Computed values

[DFT-r2SCAN] Ni5Sn in C2/m: mean Ni-site bond distance (CN = 12) = 2.557 angstrom